Calculations on Ag4Au4Se3S (space group Cm) with HSE06 (remark: doubtful: the cell and its end members may not have kept one structure) yield an energy relative to the composition-weighted average of AgAuS and AgAuSe in their P21/m forms of 2.165 meV per atom.